Simulation summary

We ran PBEsol+DMFT on AgCo8Ni (P3m1) and found that its largest local d moment surviving at long times in the paramagnet is 0.979 μ_B and its instantaneous d-shell moment (maximum over sites) is 1.680 μ_B. When an atomically thin sheet of InS2SbSe (P21/m) (1-layer slab) is calculated with PBEsol+D3, the conduction band minimum below the vacuum level is 3.99 eV. We ran HISS on indium at the magnesium position in Ca2Ge3MgZn4 (P-4m2) (1 out of 4) and found that its density of electronic states g(E) within roughly 0.4 eV on either side of the Fermi level is 0.157 states/eV per atom. When a slab cut parallel to the (11-20) plane of AgBaSi (approximately 11 Å thick, indexed in the ordered unit cell, with Cu on the outermost Ag sites) is calculated with HSE06, the density of electronic states g(E) within roughly 0.2 eV on either side of the Fermi level is 0.601 states/eV per atom. We ran PBEsol on Ni2CuAl4 (R3m) and found that its ΔEf is -0.19 eV atom⁻¹. We ran HSE06 on zinc at the gallium position in Al5As2GaSb4 (P3m1) (1 out of 4) and found that its computed max. energy gap near EF is 0.597 eV and its computed energy separation between the highest filled and lowest empty states is 0.000 eV. We ran r²SCAN on the HLiNd2O3 (010) surface (Immm) (3.6-Å-thick slab) and found that its magnetization M is 0.86 μ_B/atom. When the Ga3Ti2 (110) surface (P4/m) (4.4-Å-thick slab) is calculated with r2SCAN+SOC, the work function Φ is 3.78 eV. When BaBi2CaHg (Cmc21) is calculated with SevenNet-l3i5 (machine-learned potential), the polycrystalline shear modulus in the Voigt-Reuss-Hill approximation is 8.88 GPa, the aggregate Young's modulus Y (VRH) is 24.01 GPa, the Poisson's ratio νH in the Hill approximation is 0.352, the aggregate compressional wave velocity VP is 2.289 km/s, the polycrystalline transverse sound velocity is 1.094 km/s and the Debye temperature from elastic constants is 111.3 K. We ran HSE06 on CdGa2Se2Te2 (C2) and found that its computed max. energy gap near EF is 1.968 eV and its computed energy separation between the highest filled and lowest empty states is 1.968 eV. When P substituting for O in Na2Ba2UO2S4 (P-1) (1 in 6) is calculated with r²SCAN (remark: doubtful: it includes the strain energy of another functional's geometry), the substitution energy is 5.87 eV. When C4Ge2Si5Sn (Pmm2) is calculated with GFN1-xTB (tight binding), the density of electronic states g(E) within roughly 0.4 eV on either side of the Fermi level is 0.054 states/eV per atom. When neutral selenium on the tellurium site (next to 1 Hf and 2 Ta) in HfSe2TaTe2 (P-1) (supercell of 24 atoms) is calculated with r2SCAN+D3(BJ), the density of electronic states g(E) within roughly 0.4 eV on either side of the Fermi level is 0.435 states/eV per atom. We ran PBEsol on a neutral vacant nitrogen site (next to 2 Ge and 1 Si) in Ge4N8SiSn (I-4) (supercell of 28 atoms) (remark: doubtful) and found that its total magnetization of the cell is 0.458 μ_B and its maximum local spin moment is 0.035 μ_B. When hafnium at the lutetium position in FrLuS2 (P63/mmc) (1 out of 8) is calculated with DSH, the computed energy separation between the highest filled and lowest empty states is 0.000 eV. We ran r2SCAN+D4 on Ba12P2Sr3Te13 (Fmm2) (short dopant–dopant distance) (remark: doubtful: the cells may be in different spin or electronic states, so their differences needn't come from the stated change) and found that its pair binding energy (negative = bound) is -0.248 eV.